Relaxed structures from a DFT study of the etch step (*O)SiF3 + HCl(g) → *OH + SiClF3(g) (HCl breaking the last Si-O back bond; once the site has reacted with 2 HF) on α-quartz SiO2(10-10) with 7.6 vicinal silanols per nm²

They can include metastable forms, forms that only their symmetry keeps from distorting, and reference structures, such as a clean host or a free molecule. Many lattices were held, and may come from another functional. Learned potentials proposed many of the starting structures, and made any amorphous part.

A slab (1 Cl, 3 F, 22 H, 69 O and 30 Si atoms), relaxed in r2SCAN+rVV10 with the first 50 atoms held:
125
Lattice="11.1211 0 0 0.9374 11.7659 0 0 0 25" pbc="T T F"
O 2.27 1.44 6
O 9.13 3.794 6
O 4.869 6.147 6
O 11.729 8.5 6
O 7.468 10.853 6
H 9.507 0.821 6.15
H 1.326 1.627 6.058
H 5.245 3.174 6.15
H 8.186 3.98 6.058
H 0.985 5.527 6.15
H 3.925 6.333 6.058
H 7.845 7.88 6.15
H 10.785 8.686 6.058
H 3.584 10.234 6.15
H 6.524 11.04 6.058
O 10.154 1.363 6.607
O 5.893 3.716 6.607
O 1.633 6.069 6.607
O 8.493 8.422 6.607
O 4.232 10.776 6.607
Si 2.844 0.477 7.166
Si 9.704 2.83 7.166
Si 5.443 5.183 7.166
Si 1.182 7.536 7.166
Si 8.042 9.889 7.166
O 4.239 1.069 7.729
O 11.099 3.422 7.729
O 6.838 5.776 7.729
O 2.577 8.129 7.729
O 9.437 10.482 7.729
O 1.736 0.404 8.335
O 8.596 2.757 8.335
O 4.335 5.111 8.335
O 11.195 7.464 8.335
O 6.935 9.817 8.335
O 6.589 1.14 8.897
O 2.328 3.493 8.897
O 9.188 5.846 8.897
O 4.928 8.199 8.897
O 11.788 10.553 8.897
Si 5.005 1.33 9.123
Si 0.744 3.684 9.123
Si 7.604 6.037 9.123
Si 3.343 8.39 9.123
Si 10.203 10.743 9.123
Si 8.002 1.723 9.425
Si 3.741 4.076 9.425
Si 10.601 6.429 9.425
Si 6.34 8.782 9.425
Si 2.079 11.135 9.425
O 9.01 0.484 9.653
O 4.741 2.833 9.656
O 0.483 5.189 9.651
O 7.343 7.542 9.654
O 3.083 9.895 9.657
O 4.475 0.277 10.225
O 0.216 2.638 10.236
O 7.057 4.989 10.22
O 2.783 7.346 10.218
O 9.598 9.688 10.188
O 0.953 0.147 10.821
O 7.806 2.505 10.819
O 3.567 4.879 10.816
O 10.385 7.214 10.813
O 6.104 9.559 10.82
Si 0.639 1.618 11.412
Si 7.488 3.98 11.4
Si 3.184 6.339 11.409
Si 9.985 8.675 11.382
Si 5.84 11.037 11.414
O 8.821 4.535 12.13
O 11.256 9.296 12.144
O 7.205 11.567 12.108
O 1.979 2.156 12.152
O 4.467 6.949 12.197
O 10.517 1.503 12.431
O 6.234 3.872 12.409
O 1.899 6.166 12.366
O 8.706 8.504 12.355
O 4.593 10.934 12.456
H 3.164 9.716 12.82
O 2.549 9.104 13.264
H 4.662 11.346 13.324
O 9.548 11.657 13.339
O 4.349 2.293 13.381
O 11.145 4.627 13.425
O 6.835 6.909 13.365
Si 7.032 0.181 13.477
Si 2.756 2.538 13.513
Si 9.556 4.875 13.531
Si 1.014 9.543 13.476
Si 5.255 7.141 13.585
Si 8.275 7.618 13.644
Si 10.06 0.557 13.667
Si 5.809 2.95 13.671
Si 1.482 5.294 13.665
O 6.864 1.74 13.831
O 2.539 4.09 13.864
O 9.342 6.433 13.89
O 0.929 11.113 13.858
O 5.119 8.64 14.203
O 9.003 3.907 14.723
O 4.697 6.104 14.721
O 11.593 8.603 14.7
O 7.318 11.043 14.68
O 2.301 1.58 14.753
O 10.144 1.417 15.031
H 1.368 1.492 15.001
H 9.729 2.305 15.026
O 5.985 3.802 15.03
H 8.068 3.962 14.987
O 1.669 6.178 15.003
H 3.76 6.159 14.986
H 1.263 7.071 15.026
O 8.367 8.528 14.974
H 10.662 8.653 14.963
H 7.94 9.408 14.978
H 5.502 4.657 15.071
F 4 10.721 15.234
H 6.938 11.53 15.433
Si 4.527 9.271 15.541
H 3.625 1.234 15.994
F 3.357 8.432 16.16
F 5.646 9.406 16.632
Cl 4.675 1.126 16.767
